Formula & Space group & Theory & Formation energy [eV per atom] \\
\hline
RhTb2Si3 & P6/mmm & DFT (r2SCAN) & -1.0 \\
AlGa2La3H18 & P-3 & DFT (r2SCAN) & -0.3 \\
PdInSn & Pnma & DFT (r2SCAN) & -0.4 \\
CaN8 & P4/mmm & DFT (r2SCAN) & -0.1 \\